DFT results

formula & symmetry & system & functional & remark & result \\
\hline
monoclinic HfO2 & - & Hf vacancy defect, net spin 0 μB at charge 0 and 1 μB at charge -1 & r2SCAN & a lower electronic state was found; such values missed their lab check & Franck–Condon shift dFC in charge state 0, from the geometry of charge state -1 1.56 eV; Franck–Condon shift dFC in charge state -1, from the geometry of charge state 0 3.56 eV \\
isolated system of one neutral oxygen atom and one neutral zinc atom & - & lowest electronic state found, relative to the separate atoms & scalar-relativistic ωB97M-V & not checked against measurements & pair interaction energy at an interatomic distance of 0.9 Å 50.86 eV; pair interaction energy at an interatomic distance of 1 Å 29.55 eV; pair interaction energy at an interatomic distance of 1.1 Å 16.33 eV; pair interaction energy at an interatomic distance of 1.2 Å 8.274 eV; pair interaction energy at an interatomic distance of 1.3 Å 3.524 eV; pair interaction energy at an interatomic distance of 1.4 Å 0.859 eV \\
H_i defect in amorphous In-Ga-Zn oxide, cation ratio In:Ga:Zn = 2:1:2 & - & mean over samples & DD-PBE0 + transition-state theory with r2SCAN prefactors & a learned potential made the glass; the activation energy is too high, to judge by measurements & common logarithm of the defect's effective diffusion coefficient in cm² s⁻¹, 100 °C, EF = EC, trapping at charge -1 included -18.6; common logarithm of the defect's effective diffusion coefficient in cm² s⁻¹, 200 °C, EF = EC, trapping at charge -1 included -14.9; common logarithm of the defect's effective diffusion coefficient in cm² s⁻¹, 300 °C, EF = EC, trapping at charge -1 included -12.6; common logarithm of the defect's effective diffusion coefficient in cm² s⁻¹, 400 °C, EF = EC, trapping at charge -1 included -10.9 \\
Mo2N & I41/amd & Au migration by the vacancy mechanism, on Mo's site, paired with a vacancy of Mo & RPBE on r2SCAN geometries & not checked against measurements; the host's order may not be its lowest; the perfect host can distort, which makes this less sure; the ideal crystal is unstable in this method; activation energies built on it missed their lab check & migration barrier in all three dimensions 3.02 eV; maximum saddle-point energy of the dopant-moving jumps, with the lowest dopant–vacancy pair as zero 2.50 eV \\
wurtzite AlN containing 4.17 at.% neodymium relative to total cations & - & stress-free, one quasi-random Al46Nd2N48 cell & HSE06 & the same calculation in r2SCAN+rVV10 missed its lab check & electromechanical coupling coefficient k_t² 7.1 % \\
amorphous In-Zn mixed oxide with a molar In-to-Zn ratio of 1:1 & - & O atom (bonded to 1 In and 3 Zn; 2.80 Å from the defect) at interstitial H (charge -1; as a hydroxyl; nearest metals Zn at 2.3 Å, In at 2.5 Å, In at 2.6 Å, In at 2.8 Å and In at 2.8 Å) & r2SCAN & such values missed their lab check; a learned potential made the glass; metals trap two of the electrons, and in HSE06 such forms are almost never as stable as charge +1; includes a lasting rearrangement of the glass & ¹⁷O QCC (C_Q) 2.11 MHz; asymmetry parameter η of the electric field gradient tensor 0.42 \\
D022 Al3Ta & I4/mmm & r2SCAN structure & HSE06 + Boltzmann transport with a constant mean free path & the same calculation in r2SCAN missed its lab check; the mean Hall coefficient's sign depends on the scattering that is assumed & ordinary RH (B ∥ a, B → 0, 295 K) -6.65 ×10⁻¹⁰ m³/C; ordinary part of the weak-field Hall coefficient at 295 K for H//c (RH < 0 if electron-like) 57.7 ×10⁻¹⁰ m³/C; orientationally averaged weak-field ordinary Hall coefficient at 295 K 14.8 ×10⁻¹⁰ m³/C \\
Si(OSiH3)(CH3)2-OSiH3 + H2O reaction (aqueous, H3PO4-assisted, Si-O cleavage, low-k OSG cluster model) & - & 3 further explicit waters, etchant at 1 mol/L, an alternative to the lowest path found, associative path & ωB97M-V/SMD//B3LYP-D4 & this method missed its lab check & Gibbs free energy barrier at 25 °C (largest rise from the reactants or any preceding minimum) 110.7 kJ mol⁻¹ \\
gas-phase ion-pair formation e⁻ + Ta(NtBu)Cl → TaCl⁻ + NtBu⁺ (rearranged) + e⁻ & - & - & ωB97M-V//ωB97X-D3(BJ) & not checked against measurements; includes a large, rough spin-orbit shift; spin-contaminated & 0 K thermochemical limit for the reaction 10.63 eV \\
formation of trigonal bipyramidal [CdF2(H2O)3] (singlet) from distorted octahedral [CdF2(H2O)4] (singlet) in water & - & balanced by liquid water & LC-ωPBE-D3(BJ)/SMD//B3LYP-D4 with no outer waters & not checked against measurements & standard Gibbs free energy change at 25 °C -7.9 kJ mol⁻¹ \\
wet-etch step in which H3PO4 in water breaks the Ge-O bond of Ge(OH)3-OSiH3 (cluster model of the oxide formed on SiGe) & - & 3 further explicit waters, etchant at 1 mol/L, associative path & ωB97M-V/SMD//B3LYP-D4 & this method missed its lab check; in ωB97M-V/SMD it lies below a neighboring minimum, so is no barrier from that side & Gibbs free energy change from the isolated reactants to transition state 3 (germanium–oxygen bond scission) at 25 °C 35.6 kJ mol⁻¹ \\
La2O3 & P-3m1 & A-type structure, in shear on (10-11) along [-12-10], other stresses relaxed & HSE06 on r2SCAN geometries & the same calculation in r2SCAN missed its lab check; the indices depend on the axes' setting, which may be turned 180° about c from the usual one & τ_ideal (est. at r2SCAN γ_peak) 4.44 GPa \\